Simulation summary

HSE06 run on Al4Pt2Rh (space group R-3m) finished: density of states within about 0.2 eV of the Fermi level = 0.113 states/eV per atom
r2SCAN run on Cu3NiMg2 (space group R-3m), Al_{Mg} center, site fraction 1/8 finished: lattice constant a = 4.829 Å, lattice constant c = 12.07 Å, mean distance from the doped site to its 16 nearest neighbours = 2.858 Å, change in volume per atom = -1.140 %
PBEsol run on AuCaAs (space group P31m), S_{As} center (next to 3 Au and 6 Ca), site fraction 1/9 finished: substitution energy = -0.44 eV
rVV10 run on palladium selenite (space group C2/m), 2D form, 3-layer stack finished: mean distance to the nearest neighbour = 1.809 Å, height between the outermost atoms = 16.70 Å, mean spacing of the layers = 6.129 Å
LDA run on ordered Ta0.25Nb0.75Ni (space group I4mm) (remark: doubtful: it includes the strain energy of another functional's geometry) finished: energy of mixing from TaNi and NbNi in the P4/nmm structure = 0.372 meV/atom
HISS run on NiPdGe2(010) surface (space group P21/m), 3.5 Å slab finished: density of states within about 0.2 eV of the Fermi level = 0.300 states/eV per atom
AM05 run on ordered In0.2Ga0.8P0.8As0.2 (space group R3m), neutral As_{Ga} center (site 4 of 4), relative to the pure elements, supercell of 30 atoms (remark: doubtful: it includes the strain energy of another functional's geometry) finished: formation energy = 2.18 eV
PET-MAD-S 1.6 (machine-learned potential) run on chalcopyrite cadmium germanium arsenide, Te_{Cd} center, site fraction 1/8 finished: substitution energy = 2.25 eV
PBEsol run on SnAg6Ca3Si5 (space group Fmm2) finished: volume = 19.4 Å³ per atom
PBEsol run on Ni5Fe4(010) surface (space group Immm), 17.6 Å slab (remark: doubtful: a label or description may not fit the structure that was computed) finished: net magnetic moment = 1.57 μB per atom
BLYP run on MgMoF6 (space group R-3), neutral Mg-on-Mo antisite, 32-atom cell finished: density of states within about 0.4 eV of the Fermi level = 0.330 states/eV per atom, spin polarisation near the Fermi level = 94.87 %, net spin moment of the cell = 4 μB, largest spin moment on one atom = 1.042 μB
vdW-DF3-opt2 run on ordered Sr3Al0.5In0.5O (space group Fm-3m) finished: density of states within about 0.4 eV of the Fermi level = 0.697 states/eV per atom, energy of mixing from Sr3InO and Sr3AlO in the Pm-3m structure = 0.510 meV/atom
r2SCAN+rVV10 run on Cu2ScMg (space group P63/mmc) finished: volume = 16.4 Å³ per atom
optB88-vdW run on double perovskite La2MgGeO6, H_{O} center, site fraction 1/18 (remark: doubtful: it includes the strain energy of another functional's geometry) finished: substitution energy = 5.96 eV
r2SCAN run on CaMgAuAl (space group C2/m), (001) surface, 7.6 Å film finished: surface energy = 0.98 J/m²
HISS run on Ni3Pt2Co(010) surface (space group Cm), 3.9 Å slab (remark: doubtful: the run may have ended in a false, metastable or unconverged electronic or spin state) finished: largest spin moment on one atom = 2.526 μB
AM05 run on InGaN2 (space group Cc), neutral Ga vacancy (site 2 of 2), 32-atom cell finished: net spin moment of the cell = 2.942 μB, largest spin moment on one atom = 0.467 μB
EV93 run on Y2Pt6Al (space group C2/m), (001) surface, 6.0 Å film finished: density of states within about 0.2 eV of the Fermi level = 0.602 states/eV per atom
PBEsol run on Cr5Mo4 (space group I4/mmm) finished: density of states within about 0.2 eV of the Fermi level = 0.710 states/eV per atom, shear modulus (Hill average) = 123.8 GPa, Young's modulus (Hill average) = 322.5 GPa, elastic constant C11 = 486.6 GPa, elastic constant C12 = 164.0 GPa, elastic constant C13 = 166.8 GPa
r2SCAN run on PtRuW2 (space group I4/mmm), neutral v_{Pt} center, relative to the pure elements, supercell of 32 atoms finished: formation energy = 4.41 eV
HSE12 run on Hg6BeMgS8 (space group F-43m) finished: hole mass (harmonic mean over directions) = 0.396 m_e
LDA run on GaIn5P5As (space group P3m1), C_{P} center (site 4 of 5), site fraction 1/20 finished: calculated gap between filled and empty levels = 0.000 eV
HISS run on Ag2CuAl2 (space group R3m), (11-20) surface, 4.3 Å film finished: work function = 4.15 eV
PBEsol run on AgEuSeF(100) surface (space group P4/nmm), 10.2 Å slab finished: net magnetic moment = 1.74 μB per atom
r2SCAN+SOC run on Cu4AgTi (space group F-43m), Li_{Cu} center, site fraction 1/16 (remark: doubtful: it includes the strain energy of another functional's geometry) finished: substitution energy = 0.16 eV
r2SCAN+SOC run on ordered Cd0.25Hg0.75Se (space group I-42m), In_{Cd} center, site fraction 1/4 (remark: doubtful: it includes the strain energy of another functional's geometry) finished: substitution energy = 0.32 eV
HSE06 run on ordered Cd0.6Hg0.4Se0.2Te0.8(100) surface (space group Imm2), 4.6 Å slab finished: ionization potential = 5.69 eV
r2SCAN run on WTa2ZrC4, (11-20) thin film, ~8 Å thick, outermost Ta replaced by Nb finished: work function = 3.63 eV
PBEsol run on SnLa5Ge2 (space group Fmmm), neutral v_{Ge} center, relative to the pure elements, supercell of 32 atoms (remark: doubtful: this method may have relaxed the cell to another structure than the given one) finished: formation energy = 2.81 eV
PET-MAD-S 1.6+D3(BJ) (machine-learned potential) run on ordered BTe0.75Se0.25S (space group P1) finished: bulk modulus = 13 GPa
r2SCAN+D4 run on GaRbSbH(11-20) surface (space group P3m1), 6.5 Å slab (remark: doubtful: it includes the strain energy of another functional's geometry) finished: surface energy = 0.45 J/m²
rMS-RPBEl run on GaLa3O(110) surface (space group P4/mmm), 10.7 Å slab finished: density of states within about 0.2 eV of the Fermi level = 0.909 states/eV per atom